Computed values

formula & space group & system & functional & result \\
\hline
1T-titanium(IV) sulfide & - & substitutional lead on the titanium site, 1 out of 9 & r2SCAN+rVV10 & length of lattice vector a 3.468 angstrom; length of lattice vector c 5.765 angstrom; doped-site bond distance d$_{avg}$, averaged over the 6 nearest neighbours 2.629 angstrom; change in cell volume per atom 3.836 % \\
calcium tungsten oxide & #15 & - & r2SCAN & length of lattice vector a 7.414 angstrom; lattice parameter b 11.34 angstrom; length of lattice vector c 5.243 angstrom \\